Calculated properties

an adlayer of atomic Pt on Pt(111), 1.29 nm² cell by RPBE//rev-vdW-DF2 (remark: not checked against measurements; at best metastable in rev-vdW-DF2; lies above a mixture of thinner and denser layers in rev-vdW-DF2) -> mean formation energy per adsorbate under Pt-rich conditions (μ_Pt of the bulk solid) at 15.5 nm⁻² 0.09 eV